First-principles data

compound, space group, case, theory, E_form (EF at midgap) [eV]
CuAu-ordered AlAs2Ga, "P-4m2, #115", "oxygen incorporated on the arsenic sublattice, in the growth that favours it most", r2SCAN with HSE06 band edges, 2.79